DFT results

H interstitial in amorphous In-Hf-Zn-O (In:Hf:Zn = 3:1:2), -1 charge state, OH with O bonded to In×3 (2.10/2.36/2.43 Å), d(H···O) = 1.71 Å to the next O by DFT (r2SCAN) (remark: a learned potential made the glass; this method's wavenumbers just missed their lab check) => O-H stretching mode frequency (harmonic) 3207 cm⁻¹, bond length d(O-H) 0.990 Å, QTAIM charge of H 0.60 e